Q: What does DFT-r2SCAN give for GaCrNbO6 (P42nm)?
A: The saturation magnetisation μ_0M_s is 0.25 T.

Q: What does DFT-r2SCAN give for rhombohedral MgCr3(SO4)6 (#146)?
A: The saturation magnetisation μ_0M_s is 0.22 T.

Q: What does DFT-r2SCAN give for orthorhombic CaFeO3?
A: The saturation magnetisation μ_0M_s is 0.86 T and the degree of spin polarisation at the Fermi energy is 2 %.

Task: estimate the DFT-r2SCAN result for monoclinic niobium vanadium oxide (Nb3VO8) (#8).
Answer: saturation magnetisation μ_0M_s 0.22 T and degree of spin polarisation at the Fermi energy 60 %